| crystal | space group | method | formation energy from the elements [eV atom⁻¹] |
|---|---|---|---|
| Pt2Hf2S7Se | Cm | PET-MAD-S 1.6 (machine-learned potential) | -1.03 |